Relaxed structures from a DFT study of C on Ga's site at the Ga core of the perfect 60° dislocation in GaAs (F-43m)

They can include metastable forms and reference structures, such as a clean host or a free molecule. Learned potentials proposed many of the starting structures, and made any amorphous part.

The defect in the dipole's cell (As288CGa287, net moment 1 μB), relaxed in r2SCAN:
576
Lattice="18.9511 -19.7375 -0.8986 22.6495 19.7375 0.508 0 0 16.0337" pbc="T T T"
As 24.786 -0.427 -0.225
As 23.017 -3.707 0.012
Ga 18.334 -2.888 -0.001
Ga 25.32 -2.858 0.012
Ga 23.183 -6.168 0.14
As 16.096 -3.769 0.087
As 20.636 -16.859 0.21
Ga 23.02 -16.027 0.207
As 23.19 -13.559 0.236
As 25.609 -10.271 0.23
Ga 20.93 -9.451 0.222
As 20.876 -6.991 0.163
As 27.964 -6.908 0.204
Ga 16.256 -6.214 0.224
As 30.358 -3.412 0.177
Ga 16.135 -16.032 0.264
As 16.284 -13.581 0.326
Ga 25.555 -12.764 0.252
Ga 18.587 -12.738 0.265
As 18.625 -10.284 0.267
Ga 27.956 -9.43 0.27
Ga 30.307 -5.97 0.269
Ga 14.036 -9.527 0.388
As 13.996 -7.095 0.39
Ga 11.648 -3.025 0.415
As 11.14 -0.651 0.385
As 11.737 -10.361 0.513
Ga 32.921 -2.746 0.46
Ga 9.476 -6.376 0.622
As 7.167 -7.064 0.728
As 9.473 -3.994 0.745
As 33.67 -0.363 0.692
As 40.437 -0.437 0.66
Ga 36.018 0.414 0.658
As 36.485 2.853 0.841
Ga 5.174 -2.864 0.876
Ga 1.204 0.441 1.047
Ga 34.411 6.955 0.963
As 5.712 -0.446 1.073
Ga 8.137 0.326 1.067
As 8.821 2.741 1.139
C 32.074 4.001 1.061
As 32.118 6.035 1.067
As 30.143 3.359 1.158
Ga 29.815 10.265 1.169
Ga 30.351 0.916 1.287
Ga 11.359 3.45 1.267
As 11.316 6.003 1.251
Ga 13.652 6.926 1.327
Ga 27.542 7.099 1.265
As 13.658 9.449 1.274
As 27.514 9.513 1.271
Ga 16.002 10.276 1.347
As 16.063 12.765 1.349
Ga 25.331 13.592 1.343
Ga 25.467 3.743 1.419
As 18.406 6.153 1.411
As 25.307 6.189 1.363
Ga 20.712 6.983 1.408
As 20.669 9.445 1.378
Ga 22.972 10.283 1.355
As 23.028 12.74 1.38
Ga 18.425 13.557 1.393
As 25.505 16.043 1.419
As 14.448 -0.548 1.548
As 16.258 2.833 1.466
As 23.229 2.864 1.517
Ga 18.562 3.686 1.498
As 18.627 16.021 1.452
Ga 21.001 16.864 1.463
Ga 16.677 0.383 1.671
Ga 23.615 0.423 1.747
As 21.361 -0.438 1.759
As 28.301 -0.268 1.758
As 19.522 -3.717 2.025
Ga 21.797 -2.878 1.986
As 26.623 -3.618 2.055
Ga 14.934 -2.935 2.072
Ga 28.962 -2.687 2.086
Ga 19.529 -16.021 2.226
Ga 22.043 -12.731 2.241
As 22.098 -10.264 2.228
Ga 24.429 -9.442 2.224
As 17.42 -7.015 2.228
As 24.4 -6.963 2.159
Ga 19.699 -6.17 2.158
Ga 26.727 -6.106 2.181
As 17.19 -16.884 2.261
As 19.711 -13.563 2.263
Ga 15.191 -12.725 2.342
As 29.119 -10.313 2.292
Ga 17.481 -9.459 2.273
As 31.477 -6.877 2.303
As 15.195 -10.297 2.375
Ga 12.87 -6.278 2.41
Ga 33.854 -6.112 2.449
As 12.752 -3.864 2.397
Ga 10.636 -9.538 2.539
As 34.017 -3.627 2.498
Ga 32.444 0.742 2.518
As 10.614 -7.139 2.595
Ga 36.456 -2.863 2.561
As 36.998 -0.437 2.689
Ga 39.369 0.416 2.681
As 33.007 3.184 2.691
Ga 6.079 -6.218 2.756
Ga 8.464 -3.1 2.792
Ga 35.373 3.813 2.78
As 6.163 -3.786 2.856
As 35.546 6.218 2.946
As 2.274 -0.415 3.046
As 9.052 -0.733 3.094
Ga 4.652 0.431 3.076
As 5.199 2.861 3.108
Ga 7.651 3.618 3.138
Ga 30.991 7.031 3.082
As 30.981 9.449 3.118
Ga 28.835 3.946 3.204
As 7.76 6.112 3.162
Ga 10.139 6.893 3.234
As 12.67 2.703 3.311
As 28.69 6.34 3.258
Ga 12.488 10.327 3.256
Ga 26.388 10.317 3.291
As 26.425 12.749 3.333
Ga 13.15 0.231 3.43
As 26.659 2.937 3.409
Ga 14.992 3.636 3.427
As 14.88 6.124 3.356
As 21.882 6.162 3.42
Ga 17.208 6.969 3.401
Ga 24.159 7.01 3.371
As 17.18 9.448 3.362
As 24.111 9.459 3.354
Ga 19.51 10.265 3.383
As 19.573 12.731 3.396
Ga 21.902 13.565 3.395
Ga 24.436 16.889 3.441
As 19.776 2.86 3.528
Ga 22.053 3.706 3.503
As 22.101 16.023 3.458
As 17.9 -0.445 3.725
Ga 20.159 0.412 3.721
Ga 27.078 0.523 3.712
As 24.848 -0.41 3.782
As 23.026 -3.698 4.018
Ga 18.339 -2.879 4.008
Ga 25.332 -2.85 4.016
Ga 23.186 -6.163 4.146
As 16.103 -3.755 4.095
As 20.634 -16.86 4.221
Ga 16.047 -16.036 4.243
Ga 23.019 -16.028 4.218
As 23.189 -13.56 4.245
As 25.609 -10.271 4.238
Ga 20.927 -9.451 4.228
As 20.878 -6.989 4.169
As 27.961 -6.907 4.209
Ga 16.269 -6.195 4.232
As 30.331 -3.406 4.171
As 16.265 -13.585 4.333
Ga 25.554 -12.764 4.26
Ga 18.574 -12.743 4.272
As 18.62 -10.286 4.272
Ga 27.955 -9.43 4.276
Ga 30.3 -5.968 4.269
Ga 14.07 -9.481 4.397
As 14.014 -7.061 4.399
Ga 11.649 -3.028 4.422
As 11.142 -0.653 4.393
As 11.786 -10.291 4.522
Ga 32.849 -2.665 4.456
Ga 9.478 -6.381 4.628
As 33.393 -0.196 4.602
Ga 35.842 0.458 4.647
As 7.173 -7.083 4.724
As 40.437 -0.439 4.675
As 9.475 -3.998 4.751
As 36.346 2.883 4.792
Ga 5.175 -2.864 4.886
Ga 32.114 3.977 4.941
Ga 34.445 7.043 4.973
As 5.712 -0.447 5.082
Ga 8.138 0.326 5.076
Ga 1.203 0.441 5.058
As 8.82 2.741 5.149
As 32.133 6.357 5.08
As 29.899 3.117 5.194
Ga 29.828 10.239 5.159
Ga 11.36 3.451 5.276
As 11.316 6.004 5.259
Ga 13.653 6.927 5.336
Ga 27.548 7.096 5.283
As 13.658 9.451 5.282
As 27.521 9.507 5.279
Ga 25.485 3.747 5.419
As 18.408 6.155 5.421
As 25.311 6.19 5.373
Ga 20.714 6.984 5.42
As 20.67 9.446 5.389
Ga 16.002 10.279 5.357
Ga 22.975 10.282 5.367
As 23.029 12.739 5.391
As 16.064 12.77 5.357
Ga 18.426 13.561 5.403
Ga 25.333 13.59 5.355
As 25.506 16.041 5.43
As 16.26 2.836 5.476
As 23.241 2.866 5.515
Ga 18.564 3.688 5.508
As 18.623 16.024 5.462
Ga 20.999 16.863 5.472
As 14.45 -0.543 5.557
Ga 16.679 0.386 5.682
Ga 23.633 0.425 5.742
As 21.374 -0.435 5.762
As 28.268 -0.354 5.78
As 19.526 -3.713 6.033
Ga 21.803 -2.877 5.993
As 26.608 -3.65 6.066
Ga 14.936 -2.929 6.081
Ga 28.953 -2.763 6.118
Ga 30.257 0.9 6.087
As 17.137 -16.876 6.244
Ga 19.493 -16.023 6.218
Ga 22.033 -12.736 6.247
As 22.09 -10.269 6.235
Ga 24.422 -9.451 6.231
As 17.424 -7.012 6.235
As 24.391 -6.974 6.167
Ga 19.703 -6.168 6.166
Ga 26.718 -6.13 6.19
As 19.699 -13.566 6.269
As 29.119 -10.311 6.299
Ga 17.485 -9.458 6.284
As 31.475 -6.87 6.305
Ga 15.178 -12.728 6.354
As 15.201 -10.295 6.384
Ga 12.874 -6.267 6.421
Ga 33.846 -6.083 6.44
As 12.754 -3.855 6.408
As 33.998 -3.583 6.473
Ga 10.642 -9.524 6.551
As 10.618 -7.127 6.607
Ga 36.44 -2.842 6.559
As 36.926 -0.406 6.65
Ga 39.321 0.425 6.663
Ga 6.084 -6.229 6.757
Ga 8.467 -3.103 6.798
Ga 32.565 0.745 6.762
As 6.167 -3.794 6.859
Ga 35.436 3.79 6.869
As 33.148 3.101 6.95
As 35.537 6.211 6.955
As 9.054 -0.735 7.101
As 2.273 -0.414 7.055
Ga 4.653 0.428 7.087
As 5.195 2.859 7.12
Ga 7.648 3.618 7.148
Ga 30.992 7.108 7.114
Ga 28.768 3.914 7.218
As 7.759 6.112 7.17
Ga 10.139 6.894 7.241
As 30.97 9.508 7.159
As 12.673 2.706 7.319
As 28.713 6.318 7.258
Ga 12.488 10.332 7.262
Ga 26.398 10.305 7.304
As 26.43 12.739 7.342
Ga 13.149 0.234 7.439
As 26.607 2.915 7.448
Ga 14.996 3.638 7.437
As 14.881 6.125 7.365
As 21.887 6.159 7.429
Ga 17.208 6.971 7.41
Ga 24.164 7.005 7.384
As 17.18 9.451 7.371
As 24.117 9.454 7.363
Ga 19.51 10.268 7.392
As 19.572 12.734 7.406
Ga 21.902 13.566 7.405
Ga 24.434 16.892 7.448
As 19.785 2.86 7.535
Ga 22.064 3.703 7.51
As 22.099 16.024 7.467
As 17.908 -0.443 7.732
Ga 20.171 0.411 7.728
Ga 27.05 0.496 7.742
As 24.829 -0.432 7.795
As 23.021 -3.707 8.028
Ga 18.342 -2.878 8.015
Ga 25.328 -2.869 8.031
As 16.105 -3.753 8.103
As 20.601 -16.856 8.223
Ga 22.999 -16.029 8.221
As 25.605 -10.275 8.246
Ga 20.928 -9.453 8.238
As 20.876 -6.992 8.179
As 27.958 -6.917 8.22
Ga 16.272 -6.193 8.24
Ga 23.184 -6.17 8.156
As 30.337 -3.428 8.198
Ga 16.091 -16.036 8.286
As 16.268 -13.583 8.344
As 23.182 -13.562 8.251
Ga 25.55 -12.767 8.267
Ga 18.573 -12.741 8.282
As 18.622 -10.285 8.283
Ga 27.952 -9.436 8.285
Ga 30.3 -5.984 8.283
Ga 14.071 -9.48 8.404
As 14.016 -7.059 8.407
Ga 11.649 -3.022 8.433
As 11.142 -0.648 8.402
As 11.788 -10.291 8.531
Ga 32.874 -2.722 8.495
Ga 9.478 -6.376 8.64
As 7.167 -7.06 8.746
As 40.407 -0.425 8.662
As 33.501 -0.298 8.729
Ga 35.907 0.446 8.695
As 9.475 -3.993 8.762
Ga 5.181 -2.876 8.893
As 36.427 2.871 8.862
Ga 32.126 3.961 9.049
Ga 34.443 7.042 8.983
As 5.719 -0.455 9.088
Ga 8.141 0.323 9.083
Ga 1.183 0.444 9.055
As 32.133 6.35 9.088
As 8.822 2.739 9.155
As 29.897 3.105 9.206
Ga 29.816 10.271 9.189
Ga 11.361 3.452 9.283
As 11.316 6.005 9.267
Ga 13.653 6.929 9.343
Ga 27.568 7.06 9.29
As 13.657 9.454 9.288
As 27.526 9.484 9.291
As 18.409 6.153 9.428
As 25.317 6.182 9.385
Ga 20.714 6.981 9.427
As 20.673 9.443 9.395
Ga 15.998 10.291 9.359
Ga 22.977 10.279 9.374
As 23.033 12.736 9.397
As 16.056 12.788 9.355
Ga 18.42 13.572 9.406
Ga 25.335 13.594 9.357
As 25.508 16.042 9.433
As 16.267 2.837 9.485
As 23.228 2.857 9.539
Ga 18.574 3.687 9.517
Ga 25.465 3.738 9.458
As 18.613 16.039 9.46
Ga 20.99 16.873 9.475
As 14.45 -0.544 9.564
Ga 16.679 0.386 9.687
As 21.376 -0.439 9.774
As 28.279 -0.361 9.8
Ga 23.637 0.417 9.765
As 19.525 -3.716 10.042
Ga 21.801 -2.881 10.004
As 26.607 -3.657 10.081
Ga 14.937 -2.93 10.089
Ga 28.953 -2.771 10.137
Ga 30.28 0.885 10.091
Ga 19.499 -16.023 10.247
As 22.091 -10.271 10.245
Ga 24.422 -9.454 10.241
As 17.423 -7.014 10.244
As 24.39 -6.977 10.177
Ga 19.702 -6.17 10.176
Ga 26.717 -6.136 10.202
As 17.146 -16.876 10.294
As 19.701 -13.566 10.279
Ga 22.035 -12.737 10.257
As 29.118 -10.315 10.309
Ga 17.485 -9.459 10.293
As 31.476 -6.88 10.319
Ga 15.177 -12.729 10.364
As 15.2 -10.296 10.392
Ga 12.873 -6.268 10.429
As 12.754 -3.856 10.416
Ga 33.851 -6.105 10.464
As 34.01 -3.613 10.514
Ga 10.64 -9.527 10.558
As 10.617 -7.129 10.617
Ga 36.45 -2.852 10.578
As 36.97 -0.421 10.691
Ga 39.348 0.424 10.687
Ga 6.084 -6.231 10.784
Ga 8.465 -3.103 10.81
Ga 32.579 0.739 10.798
As 6.166 -3.796 10.877
Ga 35.43 3.788 10.898
As 2.273 -0.413 11.047
As 35.536 6.209 10.966
As 9.052 -0.735 11.112
Ga 4.652 0.429 11.084
As 5.194 2.859 11.116
As 33.144 3.097 11.072
Ga 30.99 7.105 11.112
Ga 7.648 3.617 11.15
As 7.758 6.11 11.177
Ga 10.138 6.892 11.249
As 30.969 9.504 11.172
As 12.672 2.704 11.327
Ga 28.798 3.86 11.275
As 28.725 6.28 11.277
Ga 12.487 10.325 11.273
Ga 26.392 10.318 11.297
As 26.426 12.749 11.346
Ga 13.149 0.231 11.446
Ga 14.994 3.637 11.442
As 14.88 6.125 11.372
As 21.885 6.158 11.438
Ga 17.207 6.971 11.414
Ga 24.163 7 11.392
As 17.178 9.451 11.37
As 24.117 9.452 11.372
Ga 19.509 10.268 11.394
As 19.572 12.734 11.404
Ga 21.902 13.567 11.405
As 26.617 2.905 11.475
Ga 22.072 3.702 11.537
As 22.1 16.026 11.463
Ga 24.436 16.892 11.451
As 19.79 2.86 11.552
As 17.901 -0.446 11.737
Ga 20.161 0.41 11.733
As 24.848 -0.43 11.813
Ga 27.082 0.49 11.779
As 23.02 -3.707 12.038
Ga 18.339 -2.88 12.024
Ga 25.327 -2.869 12.044
As 16.103 -3.756 12.111
As 20.638 -16.86 12.228
Ga 23.02 -16.029 12.227
Ga 20.926 -9.454 12.248
As 20.875 -6.993 12.188
As 27.959 -6.917 12.231
Ga 16.269 -6.196 12.248
Ga 23.182 -6.171 12.166
As 30.339 -3.431 12.213
Ga 16.055 -16.036 12.326
As 23.189 -13.561 12.259
Ga 25.554 -12.766 12.275
Ga 18.576 -12.744 12.292
As 18.619 -10.288 12.294
As 25.607 -10.275 12.255
Ga 27.954 -9.436 12.295
Ga 30.302 -5.985 12.294
As 16.268 -13.585 12.354
Ga 14.068 -9.485 12.411
As 14.013 -7.064 12.416
Ga 11.648 -3.027 12.442
As 11.141 -0.651 12.412
As 11.784 -10.297 12.539
Ga 32.873 -2.717 12.52
Ga 9.477 -6.38 12.65
As 40.451 -0.44 12.665
Ga 35.916 0.446 12.714
As 7.174 -7.087 12.767
As 9.474 -3.997 12.772
As 33.51 -0.279 12.769
Ga 5.174 -2.864 12.901
As 36.36 2.881 12.927
Ga 34.437 7.036 12.989
As 5.709 -0.446 13.095
Ga 8.136 0.325 13.091
Ga 1.212 0.44 13.061
As 32.125 6.344 13.095
As 8.819 2.741 13.162
Ga 32.081 3.96 13.16
Ga 29.83 10.233 13.22
As 29.905 3.001 13.281
Ga 11.358 3.451 13.291
As 11.315 6.003 13.275
Ga 27.542 7.106 13.255
As 13.657 9.449 13.298
As 27.517 9.515 13.285
As 18.406 6.155 13.434
As 25.316 6.179 13.392
Ga 13.652 6.926 13.352
Ga 20.712 6.983 13.434
As 20.668 9.446 13.401
Ga 16.003 10.273 13.367
Ga 22.973 10.284 13.378
As 23.027 12.741 13.403
As 16.067 12.761 13.365
Ga 18.428 13.556 13.412
Ga 25.33 13.593 13.367
As 25.503 16.044 13.442
As 16.259 2.834 13.491
Ga 18.563 3.687 13.523
Ga 25.518 3.732 13.506
As 18.633 16.019 13.465
Ga 21.006 16.863 13.481
As 14.448 -0.548 13.573
As 23.261 2.867 13.562
Ga 16.678 0.383 13.696
As 21.362 -0.439 13.774
As 28.298 -0.361 13.84
Ga 23.618 0.421 13.761
As 19.522 -3.717 14.05
Ga 21.798 -2.88 14.012
As 26.606 -3.656 14.091
Ga 14.934 -2.935 14.099
Ga 28.95 -2.763 14.145
Ga 19.534 -16.022 14.241
Ga 24.424 -9.452 14.249
As 24.389 -6.978 14.186
Ga 19.7 -6.171 14.185
Ga 26.715 -6.133 14.211
As 17.198 -16.885 14.278
As 19.711 -13.564 14.286
Ga 22.042 -12.735 14.265
As 22.094 -10.27 14.253
As 29.119 -10.314 14.319
Ga 17.483 -9.459 14.304
As 17.421 -7.015 14.253
As 31.478 -6.88 14.33
Ga 15.195 -12.725 14.373
As 15.196 -10.296 14.402
Ga 12.871 -6.276 14.439
As 12.752 -3.862 14.425
Ga 33.859 -6.127 14.464
As 34.038 -3.647 14.5
Ga 30.231 0.864 14.532
Ga 10.638 -9.534 14.565
As 10.614 -7.137 14.627
Ga 36.474 -2.868 14.578
As 37.035 -0.444 14.667
Ga 39.392 0.414 14.68
Ga 6.078 -6.219 14.782
Ga 8.463 -3.101 14.817
As 6.162 -3.786 14.88
Ga 32.623 0.754 14.881
Ga 35.375 3.82 14.991
As 35.548 6.224 14.971
As 9.051 -0.733 15.119
As 2.274 -0.413 15.067
Ga 4.652 0.432 15.1
As 5.199 2.861 15.13
Ga 30.993 7.024 15.143
Ga 7.65 3.618 15.162
Ga 28.851 4.004 15.223
As 7.759 6.112 15.187
As 30.989 9.443 15.212
As 12.67 2.703 15.335
As 33.007 3.222 15.334
As 28.675 6.382 15.255
Ga 10.139 6.892 15.259
Ga 12.488 10.325 15.282
Ga 26.387 10.312 15.31
As 14.879 6.123 15.381
As 21.884 6.159 15.444
Ga 17.207 6.969 15.425
Ga 24.161 7.01 15.393
As 17.179 9.447 15.385
As 24.109 9.458 15.376
Ga 19.509 10.266 15.405
As 19.572 12.731 15.418
As 26.425 12.746 15.355
Ga 21.901 13.566 15.418
Ga 13.148 0.231 15.455
As 26.712 2.91 15.52
Ga 14.992 3.636 15.451
Ga 22.052 3.701 15.532
As 22.1 16.024 15.48
Ga 24.435 16.892 15.463
As 19.775 2.857 15.553
As 17.9 -0.451 15.748
Ga 20.161 0.407 15.742
Ga 27.017 0.449 15.767
